DFT results

Formula & Symmetry & System & Method & Remark & Result \\
\hline
tetragonal AlGaFe & I4mm, no. 107 & (110) slab, 10.7 Å thick & r2SCAN meta-GGA & - & surface energy 1.3 J/m^2 \\
tetragonal In$_{5}$NiCo$_{4}$ & P4/mmm, no. 123 & (110) slab, 6.5 Å thick & DFT (PBEsol) & - & surface energy 1.3 J/m^2 \\
tetragonal Ti$_{2}$ZrC$_{3}$ & I4/mmm, no. 139 & (110) slab, 8.9 Å thick & DFT-LDA & - & WF 4.4 eV \\
monoclinic SnPb$_{3}$S$_{4}$ & C2/m, no. 12 & (010) slab, 6.2 Å thick & HSE06 hybrid DFT & - & WF 3.7 eV \\
Co7Ni & Immm & - & r2SCAN meta-GGA & - & length of lattice vector a 4.950 Å; unit-cell edge length b 4.955 Å; cell parameter along the c axis 7.016 Å; ρ 9.094 g/cc; mean NN distance 2.475 Å; average nearest-neighbor distance around Ni (CN = 12) 2.478 Å \\
orthorhombic Al$_{3}$Zn$_{4}$MgCa$_{2}$ & C222, no. 21 & germanium on the aluminum site (5-fold site), 1/9 substitution & r2SCAN meta-GGA & doubtful: it includes the strain energy of another functional's geometry & substitution energy -0.6 eV \\
BaRhCu2 & R3m & - & DFT (PBEsol) & - & mean density of states in a window of roughly ±0.4 eV centred on E$_{F}$ 0.575 states/eV per atom \\
rhombohedral Ga$_{6}$InP$_{7}$ & R3m, no. 160 & lead on the gallium site (site 1 of 6), 1/18 substitution & r²SCAN+rVV10 & - & substitution energy 2.3 eV \\
Ba4ScBi3O12 & Im-3m & neutral Sc-on-Bi antisite, 40-atom cell & TM & - & mean density of states in a window of roughly ±0.4 eV centred on E$_{F}$ 0.072 states/eV per atom \\
MgCd4Zn2Te7 & Imm2 & neutral Mg-on-Zn antisite (site 1 of 2), 28-atom cell, from the pure elements & r²SCAN+D3(BJ) & doubtful: it includes the strain energy of another functional's geometry & E$_{f}$ -1.1 eV \\
orthorhombic Zn$_{3}$La$_{2}$Ge & Pmm2, no. 25 & mercury on the zinc site (next to 2 Ge and 1 Zn), 1/12 substitution & DFT-LDA & - & mean density of states in a window of roughly ±0.4 eV centred on E$_{F}$ 0.810 states/eV per atom \\
CoGe & Pnma & (100) surface, 13.4 Å film & SevenNet-l3i5 (machine-learned potential) & - & surface energy 1.7 J/m^2 \\
Cd2BiSbO6 & R3 & - & revTPSS & doubtful: it includes the strain energy of another functional's geometry & formation enthalpy -1.3 eV per atom \\
chalcopyrite copper indium telluride & - & iron on the indium site, 1/8 substitution & DFT (PBEsol) & - & substitution energy 1.5 eV \\
hexagonal Hf$_{3}$C$_{2}$Sb & P6$_{3}$/mmc, no. 194 & neutral carbon interstitial, 36-atom host supercell & optB88-vdW & - & mean density of states in a window of roughly ±0.4 eV centred on E$_{F}$ 0.308 states/eV per atom \\
orthorhombic Ni$_{4}$PtCo & Cmmm, no. 65 & - & DFT (PBEsol) & - & mean density of states in a window of roughly ±0.4 eV centred on E$_{F}$ 1.364 states/eV per atom; spin polarization near the Fermi level -62.90 %; arithmetic mean of the Voigt and Reuss shear moduli 114.2 GPa; Young's modulus (Voigt–Reuss–Hill average) 295.0 GPa; largest single-site spin moment (m$_{max}$) 1.768 μB; ν (Hill average) 0.292 \\
NiPdTaTe$_{3}$ & - & neutral missing tellurium atom (next to 3 Pd and 1 Ta) in a sheet, 36-site supercell, all Δμ = 0 relative to the elemental phases & AM05 & doubtful: it includes the strain energy of another functional's geometry & E$_{f}$ 1.9 eV \\
beta-calcium nitride & - & bismuth on the calcium site, 1/18 substitution & DFT (PBEsol) & - & net spin magnetic moment per cell 1 μB; largest single-site spin moment (m$_{max}$) 0.107 μB \\
tetragonal BiPdMg$_{2}$ & P4/mmm, no. 123 & (110) slab, 9.3 Å thick & DFT (PBEsol) & - & surface energy 0.8 J/m^2 \\
SrIrCoB2 & I-4m2 & - & HSE06 hybrid DFT & - & mean density of states in a window of roughly ±0.2 eV centred on E$_{F}$ 0.061 states/eV per atom \\
rhombohedral zirconium diselenide (ZrSe$_{2}$) & R$\bar{3}$m, no. 166 & freestanding sheet, number of layers: 3 & r²SCAN+D3(BJ)-ATM & doubtful & conduction-band effective mass 0.39 mₑ \\
Pd6ZnIn5 & C2/m & (010) surface, 20.5 Å film & HSE06 hybrid DFT & - & mean density of states in a window of roughly ±0.2 eV centred on E$_{F}$ 0.302 states/eV per atom \\
Ir3Si2 & P-3m1 & (11-20) surface, 4.0 Å film & r²SCAN+SOC & - & calculated bandgap energy 0.0 eV \\
rhombohedral RuNa$_{4}$H$_{6}$ & R$\bar{3}$c, no. 167 & rhenium on the ruthenium site, 1/4 substitution & r2SCAN meta-GGA & doubtful & largest single-site spin moment (m$_{max}$) 0.441 μB \\